Computed values

| crystal | symmetry | case | method | remark | result |
|---|---|---|---|---|---|
| zinc-blende AlAs | F-43m | interstitial H next to interstitial H | DFT-HSE06 | - | binding energy of the complex (H_i′ + H_i^{•} → (H_i–H_i)^{×}, > 0 is attractive) 1.98 eV |
| Sr4CoO6(01-12) | R-3c, #167 | top layer half a plane of Sr, then O, from the bulk band edges | r²SCAN+U | - | electron affinity χ 1.14 eV |
| α-quartz SiO2 | P3221 | Ga on Si's site next to S on O's site | DFT-HSE06 | Ga_Si–S_O(+3) has rearranged away from the named sites; Ga_Si–S_O(+3) may not be converged; shallow levels aren't counted | upper limit of the stable charge-state range 3 e |
| CaxBa1−xF2 (x = 0.75) | Pnma, #62 | random alloy | DFT-r2SCAN | - | atomic volume 13.8 A^3/atom |
| CdBe2Se3 | Fdd2, #43 | Cd_Se defect, Wyckoff site 16b, x = 0.03, y = 0.42, z = 0.62, growth conditions minimizing the defect formation energy | r²SCAN with HSE06 band edges | - | defect formation enthalpy with the Fermi energy at midgap 2.92 eV |
| AcBi3S6 | P21/m, #11 | S_i defect, at the defect's most favorable μ limit | r²SCAN+rVV10 with HSE06 band edges | further charges may be stable | defect formation energy of the +4 charge state for EF at the valence band edge -1.14 eV; defect formation energy of the +3 charge state for EF at the valence band edge -0.88 eV; defect formation energy of the +2 charge state for EF at the valence band edge -0.56 eV; defect formation energy of the +1 charge state for EF at the valence band edge 0.84 eV; defect formation energy of the 0 charge state for EF at the valence band edge 1.22 eV; defect formation energy of the -1 charge state for EF at the valence band edge 3.41 eV |
| CrSbTe4 | C2/m, #12 | - | r²SCAN+rVV10 | - | distance between the nearest chromium and tellurium atoms 2.74 Å; distance between the nearest antimony and tellurium atoms 2.96 Å |
| Ta3W(101) | Immm, #71 | top layer W, then Ta | DFT-r2SCAN | - | work function φ 3.72 eV |
| KNaSmTaO5 | P4/nmm, #129 | W_Ta defect | r²SCAN with HSE06 band edges | - | number of unpaired electrons (q = +1) 0.00; number of unpaired electrons (q = 0) 1 |
| cubic boron nitride | - | Mg_B–Mg_B center | PBE0 | - | binding energy of the complex (Mg_B^{×} + Mg_B^{×} → (Mg_B–Mg_B)^{×}, > 0 is attractive) 0.41 eV; binding energy of the complex (Mg_B′ + Mg_B^{×} → (Mg_B–Mg_B)′, > 0 is attractive) 0.47 eV; binding energy of the complex (Mg_B′ + Mg_B′ → (Mg_B–Mg_B)′′, > 0 is attractive) -0.82 eV |
| hafnium(IV) oxide | Pca21, #29 | Va_O–Va_Hf center | PBE0 | v_Hf–v_O(-4) may not be converged; v_Hf(-4) may not be converged; v_Hf can rearrange into a lower defect | binding energy of the complex (Va_Hf′′′′ + Va_O^{×} → (Va_Hf–Va_O)′′′′, > 0 is attractive) 0.21 eV |
| BaZnPF | P4/nmm, #129 | Va_Zn defect | r²SCAN with HSE06 band edges | further charges may be stable | (+2/0) charge transition level above the VBM 0.13 eV; (+2/0) charge transition level below the CBM 1.10 eV; (0/-2) charge transition level above the VBM 0.25 eV; (0/-2) charge transition level below the CBM 0.97 eV |
| orthorhombic zinc tantalate | - | Zn_Ta defect, 4c position, (x, y, z) = (0, 0.78, 0.25) | r²SCAN with HSE06 band edges | further charges may be stable | (-2/-3) charge transition level above the VBM 0.99 eV; (-2/-3) charge transition level below the CBM 3.66 eV |
| KAgO | I4/mmm, #139 | Cd_Ag defect | r²SCAN with HSE06 band edges | - | photoluminescence linewidth at room temperature for recombination of a valence-band hole with the defect in charge state 0 0.42 eV |
| rhombohedral SbI3 | R-3 | interstitial Li, in equilibrium with the phases into which the crystal would decompose | r²SCAN+rVV10 with HSE06 band edges | further charges may be stable | defect formation enthalpy with the Fermi energy at midgap 0.22 eV |
| strontium zincate | Pnma, #62 | Va_O defect, 4c position, (x, y, z) = (0.05, 0.25, 0.74) | r²SCAN with HSE06 band edges | further charges may be stable | zero-phonon line for hole capture in charge state +1 2.22 eV; Franck–Condon relaxation energy on hole trapping by the +1 charge state 1.14 eV; mean energy of the phonons coupled to hole capture by a centre of charge +1 39 meV; Huang–Rhys factor S (lower bound, hole capture, q = +1) 29.1; classical barrier ΔEb for non-radiative hole capture in the +1 charge state 0.26 eV; luminescence band maximum for radiative capture of a hole by the defect with charge +1 1.08 eV |
| barium hexafluoroplumbate(IV) | R-3, #148 | H_i defect | DFT-HSE06 | - | (+1/-1) charge transition level above the VBM 4.33 eV; (+1/-1) charge transition level below the CBM 1.03 eV |
| caesium hexachlorogermanate | Fm-3m, #225 | Cl_i defect | r²SCAN+rVV10 with HSE06 band edges | - | zero-phonon line for hole capture in charge state -1 1.82 eV; Franck–Condon relaxation energy on hole trapping by the -1 charge state 0.33 eV; luminescence band maximum for radiative capture of a hole by the defect with charge -1 1.49 eV; photoluminescence linewidth at room temperature for recombination of a valence-band hole with the defect in charge state -1 0.33 eV |
| calcium zinc oxysulfide(11-20) | P63mc, #186 | top layer CaZnOS, then CaZnOS | DFT-r2SCAN | - | azimuthally averaged tensile surface stress -0.1 N/m |
| hafnium(IV) silicate | I41/amd, #141 | Ti_Hf–B_Si center | PBE0 | - | (0/-1) charge transition level above the VBM 1.56 eV; (-1/-2) charge transition level above the VBM 4.72 eV; (-2/-3) charge transition level above the VBM 6.88 eV |
| Ca3Ge2As4 | P21/c, #14 | Va_As defect, Wyckoff position 4e at (0.0, 0.56, 0.75) | DD-RSH-CAM | further charges may be stable | (+1/0) charge transition level above the VBM 1.23 eV; (+1/0) charge transition level below the CBM 0.04 eV |
| TmFe4B(10-11) | P6/mmm, #191 | top layer Fe, then Fe and 2 Fe | DFT-r2SCAN | - | work function φ 4.17 eV |
| K2HgCl4·H2O | Pbam | (101) surface, ending in K over KH | DFT-r2SCAN | - | azimuthally averaged tensile surface stress 0.2 N/m |
| Cu2GaAlSe4 | I-42m | Ga on Cu's site, in the growth that favours it most | r²SCAN with HSE06 band edges | further charges may be stable | defect formation energy of the +2 charge state for EF at the valence band edge -0.19 eV; defect formation energy of the 0 charge state for EF at the valence band edge 1.89 eV |